DFT results

| Formula | Space group | Case | Functional | Remark | Result |
|---|---|---|---|---|---|
| amorphous organosilicate dielectric (SiCOH) with a CH2 bridge fraction of 0.25 (model composition Si32C16O48H32) | - | reaction Si-C + H2S → Si-SH + H-C of one molecule with one Si-C bond, one bond chosen as representative, 1.84 Å long, coordination 3 O + 1 C at the attacked Si and 2 H + 2 Si at the leaving C, angles to the bond at that C 110°, 110°, 110° | transition-state theory on r2SCAN+rVV10 | not checked against measurements; the glass is a bond-switching model; other bonds change too; no tunnelling or back reaction | base-10 logarithm of the ZPE-inclusive rate prefactor in s⁻¹ at 900 °C 10.8 |
| amorphous In-Ga-Zn oxide (In:Ga:Zn = 1:1:4) | - | O atom (bonded to 1 Ga and 3 Zn; 3.33 Å from the defect) at an O vacancy with one H 4.2 Å away (charge -1; as H on metal; the missing O was bonded to 4 Zn; the metals nearest to the vacant site are Zn at 1.5 Å, Zn at 1.7 Å, In at 2.1 Å, Zn at 2.7 Å and Zn at 3.3 Å) | HSE06 on r2SCAN geometries | such values missed their lab check; a learned potential made the glass; it may ionize in a larger cell; metals trap two of the electrons, and in HSE06 such forms are almost never as stable as charge +1 | C_Q(¹⁷O) 2.97 MHz |
| Ni_i in amorphous Zn2SiO4 | - | charge: +2, configurational average over supercells | r²SCAN | a learned potential made the glass | QTAIM charge of Ni at the transition state of migration 1.27 e; M_tot (migration transition state) 2 μ_B; distance from Ni to its nearest atom at the transition state of migration 1.93 Å; transition-state strain energy of the glass matrix for migration 4.70 eV |
| cubic Y2O3 | - | Cu-on-Y substitution, at the Y site with 6 O neighbors (average distance 2.28 Å), spin moment 2 μB in the +2 charge state and 1 μB in the +1 charge state | HSE | the same atoms are lower as another defect; the host also self-traps holes; such barriers missed their lab check, and real ones can be far lower | ΔEb for hole capture, q = +1 (classical, from potential energy curves along the configuration coordinate) 0.12 eV |
| In-Zn-O in the amorphous phase (In:Zn at. ratio 1:5) | - | Zn atom (bonded to 3 O; to 4 O without the defect; 2.22 Å from the defect) at an O vacancy (charge +2; the missing O was bonded to 4 Zn; nearest metals Zn at 1.9 Å, Zn at 2.2 Å, Zn at 2.5 Å, Zn at 2.5 Å and Zn at 3.3 Å) | LAK on r2SCAN geometries | such values missed their lab check; a learned potential made the glass | ⁶⁷Zn quadrupolar coupling constant C_Q 55.8 MHz |
| oxidation of the Si–H bond in SiF3-H by ClO⁻ in water | - | 3 additional explicit water molecules, 1 M etchant, stepwise oxidation, alternative to the lowest pathway found | ωB97M-V/SMD//B3LYP-D4 | this method missed its lab check; rough, as a constrained structure stands in for a saddle; only the oxidant's O transfer was searched, and its Cl transfer may be much faster | Gibbs energy of activation at 25 °C taken as the largest increase from the reactants or any preceding minimum 67.9 kJ mol⁻¹ |
| the reaction SiHCH3* → SiCH3* + H* on Mo/Si-terminated tetragonal MoSi2(110) | - | - | rev-vdW-DF2 | this method missed its lab check; no saddle was found on the path; the top lies below the separated reactants or products | E_max(proposed path) − E(adsorbed reactant) 0.05 eV |
| zircon-type HfSiO4 | - | Sb-on-Hf substitution, charge -2, spin 1/2, about D2d symmetry, nucleus: Sb with 4 O at 2.25 Å, part of the defect and with the most spin | r2SCAN on HSE06 geometries | this charge is never the stable one; the isotropic part lacks core polarization; in a test radical the isotropic part was over 25% off the all-electron value | isotropic ¹²¹Sb hyperfine coupling constant -1170 MHz; ¹²¹Sb dipolar hyperfine coupling T (A∥ = a_iso + 2T) 595 MHz |
| F⁻-induced Si–O bond scission in the SiGe model cluster Si(GeH3)3-OH in water | - | microsolvated by 3 extra waters, 1 mol/L etchant, associative route | ωB97M-V/SMD//B3LYP-D4 | this method missed its lab check | Gibbs energy of activation at 25 °C taken as the largest increase from the reactants or any preceding minimum 85.8 kJ mol⁻¹; log10(k_Eyring/s⁻¹) per bond at 25 °C with 1 mol/L etchant -2.2; log_10 of the per-bond second-order Eyring rate constant (M⁻¹ s⁻¹) at 25 °C in the dilute limit -2.2 |
| amorphous oxide with a metal composition of In:Ga:Zn = 2:1:3 | - | Zn atom (bonded to 4 O; 3.06 Å from the defect) at an O vacancy holding one H (charge -1; as H on metal; the missing O was bonded to 2 In and 2 Zn; nearest metals In at 1.4 Å, In at 2.3 Å, Zn at 2.4 Å, Zn at 3.1 Å and Zn at 3.1 Å) | r²SCAN | not checked against measurements; a learned potential made the glass; it may ionize in a larger cell; metals trap two of the electrons, and in HSE06 such forms are almost never as stable as charge +1; without the cell's charged background, about 0.2 eV higher per unit of positive charge; with the core hole its sign may differ | initial-state Zn 1s core-level binding energy shift relative to the Zn average in the defect-free film 0.31 eV; initial-state contribution to the Zn 1s binding energy shift, referenced to the same atom with no defect present 0.09 eV |
| pristine cobalt (0001) substrate | - | surface Co atom (bonded to 9 Co, and to 2 C and Ru of the adsorbate; 0.1 Å above the adsorbate-free surface's top heavy atom) beside intact adsorbed (benzene)(1,3-cyclohexadiene)ruthenium, adsorbate coverage of 1.19 per nm² | r2SCAN ΔSCF on r2SCAN+rVV10 geometries | its lab check passed, but had no case like this; partly dissociated, with a bond stretched by over 18%; its calibration, in a metal, may not carry over; about the mean of a spin-split line | Co 2p3/2 BE (vs. EF, one-point calibration to experiment) 778.50 eV |
| TaP | I41md | free-standing 0.57 nm thick (001) film, 4 atomic layers, unlike faces with the top one Ta-terminated, with 9 Cl atoms/nm² adsorbed in an ordered layer on the top face | r²SCAN | not checked against measurements; for the clean film: magnetic here, unlike the bulk, perhaps spuriously | energy of adsorption per chlorine atom from 1/2 Cl2, negative when bound, neglecting zero-point vibrations -3.63 eV |